Computed values

Compound & Space group & System & Theory & Remark & Near-Fermi-level density of states (DOS, window half-width ≈ 0.4 eV) [states/eV per atom] \\
\hline
PdAg8 & I4/mmm & - & DFT-r2SCAN & - & 0.215 \\
Ti2WTa2C5 & R-3m & neutral Ti vacancy, 40-atom cell & DFT-r2SCAN & - & 0.294 \\
TiMoSe3Te & P3m1 & neutral Te-on-Se antisite (site 3 of 3), 24-atom cell & r²SCAN+D3(BJ) & - & 0.327 \\
ordered HfTaS2.5Se1.5 & P3m1 & neutral missing selenium atom (V_Se) (site 1 of 3), 36-atom supercell & HSE06+D3(BJ) & doubtful: the cell's symmetry or starting geometry may have kept it from a lower structure & 0.405 \\